Computed values

We ran r2SCAN+rVV10 on a vacuum-separated HfO2 (100) slab containing 8 cation planes and constructed from the tetragonal structure (space group P42/nmc) (uncapped and unpassivated, modeled in a 2×1 cell, hkl referred to a 3.6 × 3.6 × 5.2 Å unit cell) (remark: not checked against measurements; it may have no barrier to the lower form; only metastable) and found that its distance between cation planes 7 and 8, counting from the side with the higher vacuum potential is 1.512 Å.